We ran HSE06 on r²SCAN geometries on an In atom (neighbours O at 2.05, 2.14 and 2.16 Å; H at 1.91 Å; nearest metal Zn at 2.81 Å; 1.48 Å from the defect) at an O vacancy holding one H (charge 0; as H on metal; the missing O was bonded to 1 In, 1 Ga and 1 Zn; nearest metals In at 1.5 Å, Ga at 1.8 Å, Zn at 2.2 Å, Zn at 3.4 Å and Zn at 3.5 Å) in amorphous InGaZnO4 of low density (5.24 g/cm³) (remark: not checked against measurements; a learned potential made the glass; this method's Ga and In couplings were 30 to 70% too small in two measured radicals; the isotropic part lacks core polarization; this form is never the stable one in HSE06) and found that its isotropic hyperfine constant A_iso of ¹¹⁵In is 813 MHz, its principal ¹¹⁵In hyperfine coupling constant of least magnitude is 749 MHz, its intermediate-magnitude principal value of the ¹¹⁵In hyperfine tensor is 763 MHz and its ¹¹⁵In HFCC (largest-magnitude principal component) is 928 MHz. When tetragonal (P42/nmc) Hf0.75Zr0.25O2:Ga with Ga at a cation-site fraction of 6.25% and compensating V_O at an O-site fraction of 1.56% (stress-free, one quasi-random Hf23Zr7Ga2O63 cell) is calculated with DFT-r2SCAN (remark: not checked against measurements; the tetragonal cell is distorted, and is tetragonal only on average), the min(a_pc, b_pc, c_pc) is 5.072 Å, the intermediate pseudo-cubic cell parameter is 5.088 Å and the long-axis lattice parameter of the pseudocubic cell is 5.201 Å.